Compound, Case, Method, Remark, "Orders of magnitude in uptake-rate ratio, Ru(0001) over hydroxylated Si3N4, at 150 °C", "Orders of magnitude in uptake-rate ratio, Ru(0001) over hydroxylated Si3N4, at 250 °C", "Orders of magnitude in uptake-rate ratio, Ru(0001) over hydroxylated Si3N4, at 350 °C"
"clean Ru(0001) versus OH/NH-terminated β-Si3N4(0001) (6.0 and 6.0 nm⁻², respectively)", "initial uptake of bis(ethylcyclopentadienyl)ruthenium after the inhibitor 3-hexyne (100 Pa; a full layer wherever it stays), precursor supplied at 10 Pa", transition-state theory on rev-vdW-DF2//r2SCAN+rVV10 (no better than guessing on published processes), "this method missed its lab check on sticking probabilities; first steps on ideal surfaces, not a film's selectivity; the slab has a lower form; this approach missed its lab check on selectivity; uptake on Ru(0001) is rough", 2.2, 0.5, -0.6